Calculated properties

r2SCAN meta-GGA run on K2In2IClBr2 [P4mm, tetragonal] finished: lowest optical-branch frequency at the BZ center (negative for an imaginary mode) = -25.39 1/cm, average high-frequency dielectric constant = 4.213
DFT (PBE) run on wurtzite-stannite copper zinc tin sulphide finished: total energy with respect to the I-4 structure = 8.61 meV per atom
r2SCAN meta-GGA run on LiCoFeF6 [P321, trigonal] finished: highest spin moment of any atom = 4.280 Bohr magnetons
EAM (force field) run on WMo [Ama2], +3.6% biaxial strain in the (010) plane, other dimensions held finished: energy difference ΔE with respect to the unstrained lattice = 83.24 meV per atom, mean biaxial stress (tension positive) = 21.24 GPa